First-principles data

detailed balance with unit sticking on r2SCAN+rVV10//rev-vdW-DF2 run on SiO(ads) on hex. MoSi2(10-11) (Si-term.) (remark: the same calculation in rev-vdW-DF2 missed its lab check on binding energies) finished: log10 of the desorption rate constant in s⁻¹ (200 °C) = -15.3, log10 of the desorption rate constant in s⁻¹ (300 °C) = -9.8, log10 of the desorption rate constant in s⁻¹ (400 °C) = -5.9
CCSD(T)-corrected RPA+rSE//r2SCAN+rVV10 run on pyridine adsorbed on α-cristobalite SiO2(101) with 2.4 OSiMe3 and 2.4 OH per nm², coverage 0.61 per nm², intact (remark: not checked against measurements; one of several forms of this termination) finished: adsorption energy (negative if bound) = -0.73 eV